{"formula": "C28H20Cl2F10P2Pt", "sg": "P-1", "xc": "r2SCAN+rVV10", "platinum 5d occupation number per atom": 8.8, "band center ε_5d − E_VBM of occupied Pt states [eV]": -2.12, "carbon 2p occupation number per atom": 2.7, "band center ε_2p − E_VBM of occupied C states [eV]": -4.97, "phosphorus 3p occupation number per atom": 2.6, "band center ε_3p − E_VBM of occupied P states [eV]": -4.73}
{"formula": "LaY3B24", "sg": "P4/mmm", "xc": "r2SCAN", "stiffness coefficient c11 [GPa]": 487, "stiffness coefficient c12 [GPa]": 26.1, "stiffness coefficient c13 [GPa]": 25.2, "stiffness coefficient c33 [GPa]": 480, "stiffness coefficient c44 [GPa]": 47.9, "stiffness coefficient c66 [GPa]": 56.1}
{"formula": "In2TaNb2S6", "sg": "R32", "xc": "r2SCAN+rVV10", "density of states at the Fermi energy [per eV per atom]": 0.26}
{"formula": "CsPuGeSe3", "sg": "P21/m", "xc": "r2SCAN+rVV10 shifted to the HSE06 gap", "calculated excess of the optical onset over the energy gap [eV]": 0.26, "direct absorption onset at α = 10 μm⁻¹ [eV]": 2.27, "coefficient of direct absorption for 589 nm light [per μm]": 4.8, "theoretical maximum power conversion efficiency of a 0.5 μm thick solar cell from direct absorption [%]": 26.2}